First-principles data

hexagonal intermetallic Cu12Al3Sn [P-6m2] was studied in r2SCAN, where its density of states within about 0.4 eV of the Fermi level equals 0.274 states/eV per atom.

Within PBEsol, a (100) surface slab of intermetallic Ta7Mo (about 9 Å thick ({110} on the underlying cubic axes), with Mn for the outermost Mo) is found to have a density of states within about 0.2 eV of the Fermi level of 1.129 states/eV per atom.

Sc5GeS5 [C2/m] was studied in r2SCAN+SOC, where its energy of formation equals -2.01 eV per atom.

hexagonal intermetallic Ca2RhIn3 [P63/mmc] was studied in PBEsol, where its lowest optical phonon at the zone centre (negative if imaginary) equals 59.01 cm⁻¹.

A neutral Pd vacancy (site 3 of 5) in NbFePd14 [P4/mmm] (32-atom cell, from the pure elements) was studied in PBEsol, where its defect formation energy equals 1.84 eV.

A tellurium atom occupying a phosphorus lattice site in B1 yttrium phosphide (1 in 16) was studied in r2SCAN, where its substitution energy equals 0.24 eV.

Within HSE06, the (1 1 0) surface of tetragonal intermetallic ScZrRuCo [P4mm] (6.7 Å film) is found to have a net moment of 0.28 μB per atom.

Within PBEsol, the (11-20) surface of trigonal intermetallic NiPtBi2 [P-3m1] (4.3 Å film) (remark: doubtful) is found to have a work function of 3.78 eV.

Within PET-MAD-S 1.6 (machine-learned potential), the (010) surface of Bi3AsS3 [P21/m] (4.1 Å film) is found to have a surface energy of 0.24 J/m².

A neutral vacant chromium site in tetragonal intermetallic CrFe2Ni9 [P4/mmm] (48-atom cell) was studied in PBEsol, where its density of states within about 0.4 eV of the Fermi level equals 0.997 states/eV per atom, its spin polarisation near the Fermi level equals -18.09 %, its net spin moment of the cell equals 45.02 μB and its largest spin moment on one atom equals 2.934 μB.

The (11-20) surface of hexagonal intermetallic LuAgSn [P63mc] (9.2 Å film) was studied in r2SCAN+SOC (remark: doubtful: it includes the strain energy of another functional's geometry), where its surface energy equals 1.22 J/m².

Within r2SCAN, scheelite-type lutetium orthovanadate [I41/a] is found to have a hole mass (harmonic mean over directions) of 2.073 m_e.

Within r2SCAN, the (10-10) surface of hexagonal intermetallic MgPdGa [P-62m] (21.3 Å film) is found to have a work function of 4.27 eV.

The (1 0 0) surface of tetragonal intermetallic ScMnPt2 [I4/mmm] (6.1 Å film) was studied in vdW-DF, where its net moment equals 1.06 μB per atom.

The (100) surface of Pt7Ga2Sn [I4/mmm] (6.1 Å film) was studied in r2SCAN, where its density of states within about 0.2 eV of the Fermi level equals 0.523 states/eV per atom.

The (001) surface of Ag2SeO4 [Fddd] (12.5 Å film) was studied in HISS (remark: doubtful: it includes the strain energy of another functional's geometry), where its surface energy equals 0.32 J/m².

Within CAM-B3LYP, rhombohedral Zr2TiS3Se3 [R3] is found to have an onset of strong absorption (10 per μm) of 3.978 eV, a reflectance at 589 nm of 22.46 %, a refractive index at 589 nm of 2.802, an extinction coefficient at 589 nm of 0.000, a refractive index at 193 nm of 2.300 and an extinction coefficient at 193 nm of 1.231.

InAl2As2Sb [I-4m2] was studied in PBEsol, where its calculated widest gap near the Fermi level equals 0.636 eV and its calculated gap between filled and empty levels equals 0.636 eV.

Within PBEsol, Co substituting for Rh in Rh [Fm-3m] (1 in 27) is found to have a substitution energy of 0.29 eV.

Within BEEF-vdW, monoclinic HCuTlSeO5 [P21/m] (remark: not the ground state) is found to have a largest spin moment on one atom of 0.618 μB.

Within BEEF-vdW, the (100) surface of Ni4Au3 [I4/mmm] (5.5 Å film) is found to have a work function of 5.01 eV.

Within r2SCAN, monoclinic intermetallic CoPdNi4 [Cm] is found to have a lattice constant a of 10.90 Å, a lattice constant b of 2.546 Å and a lattice constant c of 5.062 Å.

Within optB88-vdW, tetragonal zinc lead selenide (ZnPbSe2) [P4/mmm] is found to have a calculated band gap of 0.00 eV.

Within WC, the (1 0 0) surface of tetragonal intermetallic BaAu2Ga2 [I4/mmm] (9.1 Å film) is found to have a work function of 3.25 eV.